pre-reaction complex of the gas-phase insertion GaF$_3$ + SiHCl → Ga(SiHClF)F$_2$, total electron spin 0 | ωB97M-V//ωB97X-D3(BJ) (remark: not checked against measurements) | relative enthalpy at 298 K (vs. separated reactants) -147.8 kJ mol⁻¹
reactant complex of the gas-phase oxidative addition Ru(cod)(CO)2 + HCl → RuH(cod)Cl(CO)2, singlet; cod: 1,5-cyclooctadiene | r²SCAN-D4//ωB97X-D3(BJ) (remark: not checked against measurements) | relative enthalpy at 298 K (vs. separated reactants) -38.0 kJ mol⁻¹